Crystal	Space group	System	Theory	Result
ScTiP$_{2}$	R-3m	-	DFT-LDA	volume 16.0 Å³/atom
SnGeBi$_{4}$Te$_{8}$	Cm	+3% axial strain along [010] at fixed cross-section	MACE-MPA-0+D3(BJ) (machine-learned potential)	E$_{strain}$ 5.714 meV atom⁻¹; uniaxial stress (tension positive) 1.812 GPa